Calculated properties

As1 N2 U2 [P-3m1, No. 164] / DFT-LDA / theoretical bandgap energy 0.0 eV
Cd3 S1 Se1 Te2 Zn1 [Pm, No. 6] / DFT (PBEsol) / crystallographic density Dx 5.579 g/cm3 / avg. NN distance rNN 2.555 Å / length of lattice vector a 7.456 Å / lattice parameter b 4.345 Å / lattice parameter c 7.491 Å / lattice angle β of the conventional cell 109.4 °
strontium nickel tin silicide (SrNiSnSi) [Pm, No. 6] / r2SCAN meta-GGA / electronic density of states near the Fermi level (within about 0.4 eV) 0.454 states/eV per atom / formation energy referenced to the Cmcm phases of SrNiSi2 and SrNiSn2 54.04 meV/atom
Au5Ag2Cu intermetallic [C2/m, No. 12], neutral Cu_i, 32-atom cell / HISS / electronic density of states near the Fermi level (within about 0.4 eV) 0.233 states/eV per atom